| Crystal | System | Functional | Remark | Result |
|---|---|---|---|---|
| Si–O bond cleavage in Si(OH)3-OB(OH)2 (a borosilicate glass cluster model) by HF2⁻ in aqueous solution | 3 further explicit waters, etchant at 1 mol/L, associative path | ωB97M-V/SMD//B3LYP-D4 | this method missed its lab check | Eel(reactant complex) − Eel(separated reactants) -65.8 kJ mol⁻¹; ΔE‡_el (separated reactants → TS1, Si-F bond formation) -38.5 kJ mol⁻¹; first-intermediate (adduct) electronic energy relative to the free reactants -57.0 kJ mol⁻¹; TS2 electronic energy (H transfer, vs. free reactants) -47.1 kJ mol⁻¹; INT2 (adduct) electronic energy relative to infinitely separated reactants -57.2 kJ mol⁻¹; electronic energy of the silicon–oxygen bond cleavage transition state (TS3) referenced to the infinitely separated reactants -47.2 kJ mol⁻¹ |
| the aqueous cleavage of the Ge-O bond of GeH2(GeH3)-OH (a cluster model of germanium) by H2O2 (keeping its O-O bond) | 3 further explicit waters, etchant at 1 mol/L, associative path | ωB97M-V/SMD//B3LYP-D4 | this method missed its lab check | Eel(reactant complex) − Eel(separated reactants) -33.9 kJ mol⁻¹; electronic energy of the first transition structure (Ge–O formation accompanied by 2 H transfers) measured from the reactants at infinite separation 45.5 kJ mol⁻¹; electronic energy of the intermediate adduct with respect to the isolated reactants 43.2 kJ mol⁻¹; electronic energy of transition state 2, where the germanium–oxygen bond breaks and 2 hydrogen transfers occur, relative to infinitely separated reactants 42.3 kJ mol⁻¹; product complex (PC) electronic energy relative to infinitely separated reactants -35.2 kJ mol⁻¹ |
| Si-N cleavage reaction in the SiN_x wet etch by aqueous H2SO4 (model cluster Si(OH)3-NHSiH3) | 3 further explicit waters, etchant at 1 mol/L, its parts already together, associative path | ωB97M-V/SMD//B3LYP-D4 | this method missed its lab check | Eel(reactant complex) − Eel(separated reactants) -62.0 kJ mol⁻¹; ΔE‡_el (separated reactants → TS1, Si-O bond formation) -48.8 kJ mol⁻¹; electronic energy of the intermediate adduct with respect to the isolated reactants -82.7 kJ mol⁻¹; ΔE_elec of the Si–N bond-breaking transition state TS2 vs. separated reactants -53.6 kJ mol⁻¹; product complex (PC) electronic energy relative to infinitely separated reactants -110.5 kJ mol⁻¹ |
| Si–Ge bond cleavage in SiH2(OH)-Ge(GeH3)3 (a cluster model of SiGe) by OH⁻ in aqueous solution | 3 further explicit waters, etchant at 1 mol/L, associative path | ωB97M-V/SMD//B3LYP-D4 | this method missed its lab check | Eel(reactant complex) − Eel(separated reactants) -83.4 kJ mol⁻¹; ΔE‡_el (separated reactants → TS1, Si-O bond formation) -33.5 kJ mol⁻¹; first-intermediate (adduct) electronic energy relative to the free reactants -76.3 kJ mol⁻¹; ΔE_elec of the Si–Ge bond-breaking transition state TS2 vs. separated reactants -62.7 kJ mol⁻¹; E_elec rel. to isolated reactants (2nd intermediate, bond broken, new group on centre) -131.1 kJ mol⁻¹; ΔEel of the H-transfer transition state TS3 vs. separated reactants -85.7 kJ mol⁻¹ |
| Ge–Si bond cleavage in Ge(SiH3)(OH)2-SiH3 (a cluster model of SiGe) by HF2⁻ in aqueous solution | 3 further explicit waters, etchant at 1 mol/L, associative path | ωB97M-V/SMD//B3LYP-D4 | this method missed its lab check | Eel(reactant complex) − Eel(separated reactants) -48.6 kJ mol⁻¹; ΔE‡_el (separated reactants → TS1, Ge-F bond formation) -14.4 kJ mol⁻¹; first-intermediate (adduct) electronic energy relative to the free reactants -32.4 kJ mol⁻¹; ΔE_elec of the Ge–Si bond-breaking transition state TS2 vs. separated reactants 65.3 kJ mol⁻¹; E_elec rel. to isolated reactants (2nd intermediate, bond broken, new group on centre) 64.1 kJ mol⁻¹; ΔEel of the H-transfer transition state TS3 vs. separated reactants 82.9 kJ mol⁻¹ |
| the aqueous cleavage of the Si-Si bond of SiH2(OH)-SiH2PH2 (a cluster model of phosphorus-doped silicon) by F⁻ | 3 further explicit waters, etchant at 1 mol/L, associative path | ωB97M-V/SMD//B3LYP-D4 | this method missed its lab check | Eel(reactant complex) − Eel(separated reactants) -46.5 kJ mol⁻¹; ΔE‡_el (separated reactants → TS1, Si-F bond formation) -9.0 kJ mol⁻¹; first-intermediate (adduct) electronic energy relative to the free reactants -44.5 kJ mol⁻¹; relative electronic energy of TS2 (Si–Si scission, separated reactants = 0) -19.8 kJ mol⁻¹; E_elec rel. to isolated reactants (2nd intermediate, bond broken, new group on centre) -24.6 kJ mol⁻¹; ΔEel of the H-transfer transition state TS3 vs. separated reactants -12.3 kJ mol⁻¹ |
| Si–O bond cleavage in the silicon oxynitride cluster model Si(NH2)3-OSiH3 by HF2⁻ in aqueous solution | 3 further explicit waters, etchant at 1 mol/L, associative path | ωB97M-V/SMD//B3LYP-D4 | this method missed its lab check | Eel(reactant complex) − Eel(separated reactants) -45.9 kJ mol⁻¹; ΔE‡_el (separated reactants → TS1, Si-F bond formation) -33.2 kJ mol⁻¹; first-intermediate (adduct) electronic energy relative to the free reactants -110.3 kJ mol⁻¹; Eel(TS2, 2 H transfers) − Eel(separated reactants) -19.5 kJ mol⁻¹; INT2 (adduct) electronic energy relative to infinitely separated reactants -32.2 kJ mol⁻¹; ΔEel(TS3, Si–O cleavage + H transfer) vs. separated reactants -28.6 kJ mol⁻¹ |
| the aqueous cleavage of the Ge-Ge bond of GeF3-GeH3 (a cluster model of germanium) by water | 3 further explicit waters, in pure water, associative path | ωB97M-V/SMD//B3LYP-D4 | this method missed its lab check | Eel(reactant complex) − Eel(separated reactants) -21.3 kJ mol⁻¹; first-intermediate (adduct) electronic energy relative to the free reactants -32.4 kJ mol⁻¹; ΔE‡_elec (separated reactants → TS2, Ge–O bond formation) -21.0 kJ mol⁻¹; INT2 (adduct) electronic energy relative to infinitely separated reactants -23.3 kJ mol⁻¹; electronic energy of the third transition state relative to the separated reactants (Ge-Ge breaks and 2 H transfers) 140.3 kJ/mol; product complex (PC) electronic energy relative to infinitely separated reactants -24.8 kJ mol⁻¹ |
| aqueous-phase Ge–O bond-breaking reaction between HCl and GeH3-OH | 3 further explicit waters, etchant at 1 mol/L, its parts already together, associative path | ωB97M-V/SMD//B3LYP-D4 | this method missed its lab check | Eel(reactant complex) − Eel(separated reactants) -34.0 kJ mol⁻¹; electronic energy of the first transition structure (Ge–Cl formation accompanied by 2 H transfers) measured from the reactants at infinite separation -14.4 kJ mol⁻¹; electronic energy of the intermediate adduct with respect to the isolated reactants -48.2 kJ mol⁻¹; product complex (PC) electronic energy relative to infinitely separated reactants -48.4 kJ mol⁻¹ |
| cleavage of the Si–N bond by aqueous F⁻ in the Si(NH2)3-NHBH2 cluster model of SiBN | 3 further explicit waters, etchant at 1 mol/L, associative path | ωB97M-V/SMD//B3LYP-D4 | this method missed its lab check | Eel(reactant complex) − Eel(separated reactants) -44.3 kJ mol⁻¹; ΔE‡_el (separated reactants → TS1, Si-F bond formation) -7.1 kJ mol⁻¹; electronic energy of the intermediate adduct with respect to the isolated reactants -40.1 kJ mol⁻¹; electronic energy ΔEel of the second TS (H transfer with rupture of the Si–N bond) referenced to the infinitely separated reactants 44.2 kJ mol⁻¹; product complex (PC) electronic energy relative to infinitely separated reactants -78.4 kJ mol⁻¹ |
| H3PO4-assisted hydrolysis of the Si–N bond of SiF-NH at a corner of the Si4(NH)6 cage (silicon nitride cluster model, other corners H-terminated) in aqueous solution | 3 further explicit waters, etchant at 1 mol/L, associative path | ωB97M-V/SMD//B3LYP-D4 | this method missed its lab check | Eel(reactant complex) − Eel(separated reactants) -46.0 kJ mol⁻¹; ΔE‡_el (separated reactants → TS1, Si-O bond formation) -36.1 kJ mol⁻¹; first-intermediate (adduct) electronic energy relative to the free reactants -71.8 kJ mol⁻¹; TS2 electronic energy (H transfer, vs. free reactants) -69.1 kJ mol⁻¹; INT2 (adduct) electronic energy relative to infinitely separated reactants -91.4 kJ mol⁻¹; ΔEel of the H-transfer transition state TS3 vs. separated reactants -91.9 kJ mol⁻¹ |
| the aqueous cleavage of the Ge-O bond of Ge(OH)F2-OGe(OH)3 (a cluster model of GeO2) by HF2⁻ | 3 further explicit waters, etchant at 1 mol/L, associative path | ωB97M-V/SMD//B3LYP-D4 | this method missed its lab check | Eel(reactant complex) − Eel(separated reactants) -69.5 kJ mol⁻¹; E_elec rel. to isolated reactants (TS1, Ge-F formation/H transfer) -63.8 kJ mol⁻¹; first-intermediate (adduct) electronic energy relative to the free reactants -117.6 kJ mol⁻¹; electronic energy of the second transition state relative to the separated reactants (Ge-F forms and H transfer) -100.3 kJ/mol; INT2 (adduct) electronic energy relative to infinitely separated reactants -139.8 kJ mol⁻¹; ΔEel of the H-transfer transition state TS3 vs. separated reactants -126.4 kJ mol⁻¹ |
| the aqueous cleavage of the Si-N bond of Si(NH2)2(OH)-NHSiH3 (a cluster model of silicon nitride) by acetic acid | 3 further explicit waters, etchant at 1 mol/L, associative path | ωB97M-V/SMD//B3LYP-D4 | this method missed its lab check | Eel(reactant complex) − Eel(separated reactants) -56.1 kJ mol⁻¹; ΔE‡_el (separated reactants → TS1, Si-O bond formation) -28.4 kJ mol⁻¹; first-intermediate (adduct) electronic energy relative to the free reactants -65.5 kJ mol⁻¹; TS2 electronic energy (H transfer, vs. free reactants) -45.2 kJ mol⁻¹; INT2 (adduct) electronic energy relative to infinitely separated reactants -78.0 kJ mol⁻¹; ΔEel of the H-transfer transition state TS3 vs. separated reactants -72.3 kJ mol⁻¹ |
| the aqueous cleavage of the Si-C bond of Si(OH)3-CH=CH2 (a cluster model of a low-k film, as made or after a plasma) by acid hydrolysis with H3O⁺ | 3 further explicit waters, etchant at 1 mol/L, direct path with no adduct | ωB97M-V/SMD//B3LYP-D4 | this method missed its lab check; probably too high, as the hydronium must stay beside the bond | Eel(reactant complex) − Eel(separated reactants) -40.0 kJ mol⁻¹; electronic energy of the first transition state relative to the separated reactants (H transfer) 75.8 kJ/mol; electronic energy of the intermediate relative to the separated reactants (with the bond whole) 25.6 kJ/mol; electronic energy of the second transition state relative to the separated reactants (Si-O forms and Si-C breaks) 37.9 kJ/mol; product complex (PC) electronic energy relative to infinitely separated reactants -117.3 kJ mol⁻¹ |
| the aqueous cleavage of the Si-O bond of Si(OH)3-OAs(OH)2 (a cluster model of arsenic-doped oxide) by water | 3 further explicit waters, in pure water, associative path | ωB97M-V/SMD//B3LYP-D4 | this method missed its lab check | Eel(reactant complex) − Eel(separated reactants) -48.1 kJ mol⁻¹; ΔE‡_el (separated reactants → TS1, Si-O bond formation) -3.5 kJ mol⁻¹; first-intermediate (adduct) electronic energy relative to the free reactants -11.0 kJ mol⁻¹; TS2 electronic energy (H transfer, vs. free reactants) 16.5 kJ mol⁻¹; INT2 (adduct) electronic energy relative to infinitely separated reactants 9.7 kJ mol⁻¹; ΔEel(TS3, Si–O cleavage + H transfer) vs. separated reactants 27.3 kJ mol⁻¹ |
| the aqueous cleavage of the Si-N bond of Si(NHSiH3)2F-NHSiH3 (a cluster model of silicon nitride) by F⁻ | 3 further explicit waters, etchant at 1 mol/L, associative path | ωB97M-V/SMD//B3LYP-D4 | this method missed its lab check | Eel(reactant complex) − Eel(separated reactants) -38.9 kJ mol⁻¹; E_elec rel. to isolated reactants (TS1, Si-O formation/H transfer) -8.3 kJ mol⁻¹; first-intermediate (adduct) electronic energy relative to the free reactants -36.4 kJ mol⁻¹; Eel(TS2, 2 H transfers) − Eel(separated reactants) 6.5 kJ mol⁻¹; INT2 (adduct) electronic energy relative to infinitely separated reactants -57.5 kJ mol⁻¹; ΔEel(TS3, Si–F formation) vs. separated reactants -4.4 kJ mol⁻¹ |
| Si-N cleavage reaction in the SiN_x wet etch by aqueous H3PO4 (model cluster Si(NH2)F2-NHSiH3) | 3 further explicit waters, etchant at 1 mol/L, associative path | ωB97M-V/SMD//B3LYP-D4 | this method missed its lab check | Eel(reactant complex) − Eel(separated reactants) -38.5 kJ mol⁻¹; first-intermediate (adduct) electronic energy relative to the free reactants -106.9 kJ mol⁻¹; ΔE‡_elec (separated reactants → TS2, Si–O bond formation) -77.6 kJ mol⁻¹; INT2 (adduct) electronic energy relative to infinitely separated reactants -99.8 kJ mol⁻¹; ΔEel of the H-transfer transition state TS3 vs. separated reactants -97.6 kJ mol⁻¹; third-intermediate (adduct) electronic energy relative to the reactants at infinite separation -143.5 kJ mol⁻¹ |
| wet-etch step in which aqueous HF and H3O⁺ together break the Si-N bond of SiH2(NH2)-NHSiH3 (a cluster representing high-hydrogen-content nitride or polysilazane) | 3 further explicit waters, etchant at 1 mol/L, its parts already together, associative path | ωB97M-V/SMD//B3LYP-D4 | this method missed its lab check | Eel(reactant complex) − Eel(separated reactants) -84.3 kJ mol⁻¹; first-intermediate (adduct) electronic energy relative to the free reactants -100.6 kJ mol⁻¹; Eel(TS2, 4 H transfers) − Eel(separated reactants) -70.1 kJ mol⁻¹; INT2 (adduct) electronic energy relative to infinitely separated reactants -139.8 kJ mol⁻¹; electronic energy of the third transition state relative to the separated reactants (Si-F forms and H transfer) -105.0 kJ/mol; third-intermediate (adduct) electronic energy relative to the reactants at infinite separation -151.1 kJ mol⁻¹ |
| water-induced Ge–H bond scission in the Ge(GeH3)2F–H cluster model of Ge in aqueous media | 3 further explicit waters, in pure water, associative path | ωB97M-V/SMD//B3LYP-D4 | this method missed its lab check | Eel(reactant complex) − Eel(separated reactants) -29.9 kJ mol⁻¹; electronic energy of the intermediate adduct with respect to the isolated reactants -29.4 kJ mol⁻¹; electronic energy of the second transition state relative to the separated reactants (Ge-H breaks and 4 H transfers) 100.6 kJ/mol; product complex (PC) electronic energy relative to infinitely separated reactants -26.6 kJ mol⁻¹ |
| oxidation reaction between H2SO5(aq) and the silicon-carbon bond of Si(OSiH3)3-CH3 (cluster representation of a low-permittivity organosilicate) | 3 further explicit waters, etchant at 1 mol/L, its parts already together, multistep oxidation | ωB97M-V/SMD//B3LYP-D4 | this method missed its lab check | Eel(reactant complex) − Eel(separated reactants) -33.4 kJ mol⁻¹; electronic energy of the first transition structure (Si–O formation accompanied by 2 H transfers) measured from the reactants at infinite separation 61.1 kJ mol⁻¹; electronic energy of the intermediate adduct with respect to the isolated reactants 38.4 kJ mol⁻¹; product complex (PC) electronic energy relative to infinitely separated reactants -379.3 kJ mol⁻¹ |
| aqueous reaction Si(NH2)3-N(SiH3)2 + HF + HCl (Si–N cleavage, silicon nitride cluster model) | 3 further explicit waters, etchant at 1 mol/L, its parts already together, associative path | ωB97M-V/SMD//B3LYP-D4 | this method missed its lab check | Eel(reactant complex) − Eel(separated reactants) -101.5 kJ mol⁻¹; ΔE‡_el (separated reactants → TS1, Si-O bond formation) -95.6 kJ mol⁻¹; first-intermediate (adduct) electronic energy relative to the free reactants -122.1 kJ mol⁻¹; Eel(TS2, 2 H transfers) − Eel(separated reactants) -113.1 kJ mol⁻¹; INT2 (adduct) electronic energy relative to infinitely separated reactants -177.0 kJ mol⁻¹; ΔEel of the H-transfer transition state TS3 vs. separated reactants -153.8 kJ mol⁻¹ |
| Si–H bond cleavage by H2O in the Si(GeH3)2(OH)–H cluster model of SiGe in aqueous solution | 3 further explicit waters, in pure water, associative path | ωB97M-V/SMD//B3LYP-D4 | this method missed its lab check | Eel(reactant complex) − Eel(separated reactants) -36.6 kJ mol⁻¹; electronic energy of the first transition structure (Si–O formation accompanied by 2 H transfers) measured from the reactants at infinite separation 42.5 kJ mol⁻¹; electronic energy of the intermediate adduct with respect to the isolated reactants 36.7 kJ mol⁻¹; electronic energy of the second transition state (Si–H bond breaking with hydrogen transfer) with respect to the isolated reactants 66.1 kJ mol⁻¹; product complex (PC) electronic energy relative to infinitely separated reactants -84.8 kJ mol⁻¹ |
| Ge–O bond cleavage by aqueous Cl⁻ in Ge(OH)3-OSiH3 (a cluster model of SiGe oxide) | 3 further explicit waters, etchant at 1 mol/L, associative path | ωB97M-V/SMD//B3LYP-D4 | this method missed its lab check | Eel(reactant complex) − Eel(separated reactants) -56.6 kJ mol⁻¹; ΔE‡_el (separated reactants → TS1, Ge-Cl bond formation) -34.7 kJ mol⁻¹; electronic energy of the intermediate adduct with respect to the isolated reactants -37.9 kJ mol⁻¹; ΔE_elec of the Ge–O bond-breaking transition state TS2 vs. separated reactants 17.6 kJ mol⁻¹; product complex (PC) electronic energy relative to infinitely separated reactants -26.3 kJ mol⁻¹ |
| Si–H bond-breaking step for Si(OSiH3)2(SiH3)-H + HF in aqueous solution (Si native oxide cluster model) | 3 further explicit waters, etchant at 1 mol/L, associative path | ωB97M-V/SMD//B3LYP-D4 | this method missed its lab check | Eel(reactant complex) − Eel(separated reactants) -22.5 kJ mol⁻¹; electronic energy of the first transition structure (Si–F formation accompanied by 2 H transfers) measured from the reactants at infinite separation -10.3 kJ mol⁻¹; electronic energy of the intermediate adduct with respect to the isolated reactants -14.8 kJ mol⁻¹; electronic energy of the second transition state (Si–H bond breaking with hydrogen transfer) with respect to the isolated reactants 18.6 kJ mol⁻¹; product complex (PC) electronic energy relative to infinitely separated reactants -115.6 kJ mol⁻¹ |
| hydrolysis of the Si–Cl bond of SiH3-Cl in water | 3 further explicit waters, in pure water, associative path | ωB97M-V/SMD//B3LYP-D4 | this method missed its lab check | Eel(reactant complex) − Eel(separated reactants) -12.9 kJ mol⁻¹; electronic energy of the intermediate adduct with respect to the isolated reactants -29.5 kJ mol⁻¹; electronic energy ΔEel of the second TS (H transfer with rupture of the Si–Cl bond) referenced to the infinitely separated reactants -14.6 kJ mol⁻¹; product complex (PC) electronic energy relative to infinitely separated reactants -41.0 kJ mol⁻¹ |
| peracetic acid (PAA) oxidation of the Si–Si bond of the Si model cluster Si(SiH3)2(OH)–SiH3 in aqueous solution | 3 further explicit waters, etchant at 1 mol/L, multistep oxidation | ωB97M-V/SMD//B3LYP-D4 | this method missed its lab check | Eel(reactant complex) − Eel(separated reactants) -39.0 kJ mol⁻¹; ΔE‡_el (separated reactants → TS1, Si-O bond formation) 17.9 kJ mol⁻¹; electronic energy of the intermediate adduct with respect to the isolated reactants 13.0 kJ mol⁻¹; electronic energy of the second transition state relative to the separated reactants (Si-O forms, Si-Si breaks and O-O breaks) 23.6 kJ/mol; product complex (PC) electronic energy relative to infinitely separated reactants -565.4 kJ mol⁻¹ |
| the aqueous cleavage of the Si-N bond of Si(OH)3-NHSiH3 (a cluster model of silicon nitride) by HCl | 3 further explicit waters, etchant at 1 mol/L, its parts already together, associative path | ωB97M-V/SMD//B3LYP-D4 | this method missed its lab check | Eel(reactant complex) − Eel(separated reactants) -58.0 kJ mol⁻¹; ΔE‡_el (separated reactants → TS1, Si-Cl bond formation) -32.0 kJ mol⁻¹; electronic energy of the intermediate adduct with respect to the isolated reactants -42.3 kJ mol⁻¹; ΔE_elec of the Si–N bond-breaking transition state TS2 vs. separated reactants -17.0 kJ mol⁻¹; product complex (PC) electronic energy relative to infinitely separated reactants -39.8 kJ mol⁻¹ |
| Ge–H bond-breaking reaction between HF and the GeH(GeH3)2–H cluster model of Ge in water | 1 further explicit water, etchant at 1 mol/L, direct path with no adduct | ωB97M-V/SMD//B3LYP-D4 | this method missed its lab check | Eel(reactant complex) − Eel(separated reactants) -14.4 kJ mol⁻¹; electronic energy of the transition state relative to the separated reactants (Ge-F forms, Ge-H breaks and H transfer) 129.7 kJ/mol; product complex (PC) electronic energy relative to infinitely separated reactants -9.7 kJ mol⁻¹ |
| the aqueous cleavage of the Si-Si bond of SiH2(OH)-SiH3 (a cluster model of silicon) by OH⁻ | 3 further explicit waters, etchant at 1 mol/L, associative path | ωB97M-V/SMD//B3LYP-D4 | this method missed its lab check | Eel(reactant complex) − Eel(separated reactants) -76.2 kJ mol⁻¹; ΔE‡_el (separated reactants → TS1, Si-O bond formation) -31.6 kJ mol⁻¹; first-intermediate (adduct) electronic energy relative to the free reactants -61.8 kJ mol⁻¹; relative electronic energy of TS2 (Si–Si scission, separated reactants = 0) -51.9 kJ mol⁻¹; E_elec rel. to isolated reactants (2nd intermediate, bond broken, new group on centre) -78.3 kJ mol⁻¹; ΔEel of the H-transfer transition state TS3 vs. separated reactants -65.1 kJ mol⁻¹ |
| aqueous cleavage of the Si-O bond of Si(CH3)3-OSi(OH)3 (a cluster model of a silylated oxide or low-k film) by acid hydrolysis with H3O⁺ | 3 further explicit waters, etchant at 1 mol/L, direct path with no adduct | ωB97M-V/SMD//B3LYP-D4 | this method missed its lab check; probably too high, as the hydronium must stay beside the bond | Eel(reactant complex) − Eel(separated reactants) -48.2 kJ mol⁻¹; electronic energy of the transition state relative to the separated reactants (Si-O forms, Si-O breaks and H transfer) 30.1 kJ/mol; product complex (PC) electronic energy relative to infinitely separated reactants -26.4 kJ mol⁻¹ |
| the aqueous cleavage of the Ge-H bond of GeH(GeH3)(OH)-H (a cluster model of germanium) by water | 3 further explicit waters, in pure water, direct path with no adduct | ωB97M-V/SMD//B3LYP-D4 | this method missed its lab check | Eel(reactant complex) − Eel(separated reactants) -29.3 kJ mol⁻¹; electronic energy of the transition state relative to the separated reactants (Ge-O forms, Ge-H breaks and 3 H transfers) 127.6 kJ/mol; product complex (PC) electronic energy relative to infinitely separated reactants -23.5 kJ mol⁻¹ |
| Si–O scission (cluster: Si(CH3)2(OH)-OSi(OH)3, model for: low-k OSG, etchant: HF, solvent: water) | 3 further explicit waters, etchant at 1 mol/L, associative path | ωB97M-V/SMD//B3LYP-D4 | this method missed its lab check | Eel(reactant complex) − Eel(separated reactants) -49.9 kJ mol⁻¹; ΔE‡_el (separated reactants → TS1, Si-F bond formation) 15.5 kJ mol⁻¹; electronic energy of the intermediate adduct with respect to the isolated reactants 3.1 kJ mol⁻¹; electronic energy ΔEel of the second TS (H transfer with rupture of the Si–O bond) referenced to the infinitely separated reactants 8.0 kJ mol⁻¹; product complex (PC) electronic energy relative to infinitely separated reactants -56.5 kJ mol⁻¹ |